Simulation summary

monoclinic ZrO2 in P21/c, Si on Zr's site, net spin 0 μB at charge 0 and 1 μB at charge -1, in a metastable form at charge 0
functional: r²SCAN
remark: the host also self-traps holes; such values missed their lab check
full width at half maximum of the emission band at 0 K for hole capture at charge -1: 0.42 eV

monoclinic InGaZnO4 in P2/m, monoclinic, defect pair of substitutional Si on the Ga site and an O vacancy (Si_Ga–V_O), with its cations ordered, on the O site with 1 Ga + 3 In neighbours at a mean 2.15 Å, net spin 1 μB at charge +2 and 0 μB at charge +1, in a metastable form at charge +1
functional: HISS
remark: one charge is never the lowest (negative U); the pair isn't bound at some charges; such values missed their lab check
full width at half maximum of the emission band at 0 K for hole capture at charge +1: 0.47 eV

quartz (SiO2) in P3221, trigonal, substitutional Ir on the Si site (Ir_Si), net spin 3 μB at charge 0 and 2 μB at charge -1, in a metastable form at charge -1
functional: DD-r2SCAN
remark: such values missed their lab check
FWHM at 0 K of the luminescence from electron capture by a centre of charge 0: 0.57 eV
full width at half maximum of the emission band at 0 K for hole capture at charge -1: 0.58 eV

bixbyite In2O3 in Ia-3, vacancy of O next to interstitial H, net spin 1 μB at charge +2 and 0 μB at charge +1, in a metastable form at charge +1
functional: HISS
remark: one charge is never the lowest (negative U); the pair isn't bound at some charges; the host also self-traps holes; such values missed their lab check
full width at half maximum of the emission band at 0 K for hole capture at charge +1: 0.42 eV

diamond cubic Si in Fd-3m, Au on Si's site next to C on Si's site, net spin 1 μB at charge 0 and 2 μB at charge -1
functional: HISS
remark: the spin is unsure; such values missed their lab check
FWHM at 0 K of the luminescence from electron capture by a centre of charge 0: 0.13 eV
full width at half maximum of the emission band at 0 K for hole capture at charge -1: 0.12 eV

orthorhombic HfO2 in Pca21, orthorhombic, O vacancy (V_O), on the O site with 4 Hf neighbours at a mean 2.18 Å, net spin 1 μB at charge +1 and 0 μB at charge 0, in a metastable form at charge +1
functional: DD-r2SCAN
remark: such values missed their lab check
FWHM at 0 K of the luminescence from electron capture by a centre of charge +1: 0.48 eV
full width at half maximum of the emission band at 0 K for hole capture at charge 0: 0.49 eV

HfSiO4 in I41/amd, vacancy of Si, net spin 1 μB at charge -1 and 2 μB at charge -2, in a metastable form at charge -1
functional: r²SCAN
remark: may be a broken-symmetry spin state; one charge is never the lowest (negative U); the spin is unsure; such values missed their lab check
FWHM at 0 K of the luminescence from electron capture by a centre of charge -1: 0.44 eV

HfZrO4 in Pc, Cu on Hf's site, net spin 1 μB at charge -2 and 0 μB at charge -3
functional: HSE
remark: such values missed their lab check
FWHM at 0 K of the luminescence from electron capture by a centre of charge -2: 0.44 eV

alpha-GaN, defect pair of substitutional Sn on the Ga site and a Ga vacancy (Sn_Ga–V_Ga), net spin 1 μB at charge -1 and 0 μB at charge -2
functional: HSE
remark: such values missed their lab check
FWHM at 0 K of the luminescence from electron capture by a centre of charge -1: 0.43 eV

beta-Ga2O3 in C2/m, As on O's site, on the O site with 3 Ga neighbours at a mean 1.91 Å, net spin 0 μB at charge +3 and 1 μB at charge +2, in a metastable form at charge +3
functional: HSE
remark: it has rearranged away from the named sites; one charge is never the lowest (negative U); the host also self-traps holes; such values missed their lab check
full width at half maximum of the emission band at 0 K for hole capture at charge +2: 0.45 eV

beta-Si3N4, substitutional Au on the Si site (Au_Si), net spin 1 μB at charge -2 and 0 μB at charge -3
functional: DD-r2SCAN
remark: such values missed their lab check
FWHM at 0 K of the luminescence from electron capture by a centre of charge -2: 0.41 eV
full width at half maximum of the emission band at 0 K for hole capture at charge -3: 0.44 eV

4H-SiC in P63mc, Ca on Si's site, on the quasi-cubic site of Si, net spin 2 μB at charge 0 and 1 μB at charge -1
functional: DD-r2SCAN
remark: the spin is unsure; such values missed their lab check
FWHM at 0 K of the luminescence from electron capture by a centre of charge 0: 0.36 eV
full width at half maximum of the emission band at 0 K for hole capture at charge -1: 0.33 eV

α-Al2O3 in R-3c, Br on O's site, net spin 2 μB at charge +3 and 1 μB at charge +2
functional: DD-r2SCAN
remark: one charge is never the lowest (negative U); the spin is unsure; such values missed their lab check
FWHM at 0 K of the luminescence from electron capture by a centre of charge +3: 0.75 eV

sinoite (Si2N2O), substitutional Al on the Si site (Al_Si), net spin 1 μB at charge 0 and 0 μB at charge -1
functional: DD-r2SCAN
remark: such values missed their lab check
FWHM at 0 K of the luminescence from electron capture by a centre of charge 0: 0.74 eV

hexagonal La2O3 in P-3m1, trigonal, O vacancy (V_O), on the O site with 6 La neighbours at a mean 2.73 Å, net spin 0 μB at charge +2 and 1 μB at charge +1, in a metastable form at charge +2
functional: DD-r2SCAN
remark: such values missed their lab check
FWHM at 0 K of the luminescence from electron capture by a centre of charge +2: 0.44 eV

zinc-blende SiGe in F-43m, Ga on Si's site next to a vacancy of Si, an ordered alloy, net spin 1 μB at charge -2 and 0 μB at charge -3
functional: HISS
remark: the same atoms are lower as another defect; the pair isn't bound at some charges; such values missed their lab check
full width at half maximum of the emission band at 0 K for hole capture at charge -3: 0.11 eV

wurtzite AlN in P63mc, Hg on Al's site, net spin 2 μB at charge +1 and 1 μB at charge 0
functional: HSE
remark: such values missed their lab check
FWHM at 0 K of the luminescence from electron capture by a centre of charge +1: 0.42 eV

cubic C in Fd-3m, cubic, substitutional F (F_C), net spin 0 μB at charge +1 and 1 μB at charge 0
functional: r²SCAN
remark: such values missed their lab check
FWHM at 0 K of the luminescence from electron capture by a centre of charge +1: 0.24 eV
full width at half maximum of the emission band at 0 K for hole capture at charge 0: 0.20 eV